Computed values

a substrate-free HfO2 film with a thickness of 6 cation layers, cut parallel to the (010) plane of the polar Pca21 crystal (polar axis c, 2×1 cell, bare, doped with 1 La for Hf and 1 interstitial H per 53 Å² cell, dopants in the second cation layer at the face with the higher vacuum level before doping) was studied in one-shot HSE06 on r2SCAN+rVV10 orbitals and geometries (remark: the same calculation in r2SCAN+rVV10 missed its lab check), where its segregation energy from the film's middle (negative if favorable) equals -0.728 eV per La.